{"compound": "orthorhombic Bi2ZnB2O7", "space_group": "#32", "method": "r2SCAN shifted to the HSE06 gap", "n (E ∥ a, λ = 589 nm)": 2.11, "refractive index nb at 589 nm": 2.06, "refractive index along the c axis at 589 nm": 2.10}
{"compound": "monoclinic LiPbNpO5", "space_group": "#15", "method": "r2SCAN shifted to the HSE06 gap + spin-orbit coupling", "n(589 nm) at 51° from the a axis": 2.14, "refractive index nb at 589 nm": 2.27, "principal refractive index at 589 nm (axis inclined 26° to c)": 2.34}
{"compound": "Sr2SiSe4", "space_group": "Ama2", "method": "r2SCAN+rVV10 shifted to the HSE06 gap", "n (E ∥ a, λ = 589 nm)": 2.40, "refractive index nb at 589 nm": 2.37, "refractive index along the c axis at 589 nm": 2.42}
{"compound": "orthorhombic C6H14Ge3N2O6", "space_group": "#18", "method": "r2SCAN+rVV10 shifted to the HSE06 gap", "n (E ∥ a, λ = 589 nm)": 1.64, "refractive index nb at 589 nm": 1.65, "refractive index along the c axis at 589 nm": 1.66}
{"compound": "trigonal CaSnF6", "space_group": "#149", "method": "r2SCAN shifted to the HSE06 gap", "no(589 nm)": 1.42, "refractive index along the c axis at 589 nm": 1.43}
{"compound": "trigonal CaAlSnH", "space_group": "#156", "method": "r2SCAN shifted to the HSE06 gap", "no(589 nm)": 5.16, "refractive index along the c axis at 589 nm": 4.24}
{"compound": "monoclinic MoP2O7", "space_group": "#15", "method": "r2SCAN+U shifted to the HSE06 gap", "n(589 nm) at 15° from the a axis": 1.89, "refractive index nb at 589 nm": 1.93, "principal refractive index at 589 nm (axis inclined 37° to c)": 1.94}
{"compound": "KTl2UCl8", "space_group": "P2/m", "method": "r2SCAN+rVV10 shifted to the HSE06 gap", "n(589 nm) at 9° from the a axis": 1.90, "refractive index nb at 589 nm": 2.02, "refractive index (589 nm, nearly ⊥ ab plane)": 2.33}
{"compound": "orthorhombic Sc2TeSe2", "space_group": "#71", "method": "r2SCAN+rVV10 shifted to the HSE06 gap", "n (E ∥ a, λ = 589 nm)": 4.19, "refractive index nb at 589 nm": 3.44, "refractive index along the c axis at 589 nm": 4.10}
{"compound": "monoclinic C6H6N2O2", "space_group": "#14", "method": "r2SCAN+rVV10 shifted to the HSE06 gap", "refractive index along the c axis at 589 nm": 1.84, "refractive index nb at 589 nm": 2.22, "RI (589 nm, ⊥ bc plane)": 2.85}
{"compound": "orthorhombic LuCmTe3", "space_group": "#63", "method": "r2SCAN+rVV10 shifted to the HSE06 gap", "n (E ∥ a, λ = 589 nm)": 3.67, "refractive index nb at 589 nm": 3.61, "refractive index along the c axis at 589 nm": 3.57}
{"compound": "BaMn2Bi2", "space_group": "I4/mmm", "method": "r2SCAN+rVV10 shifted to the HSE06 gap", "no(589 nm)": 4.25, "refractive index along the c axis at 589 nm": 5.20}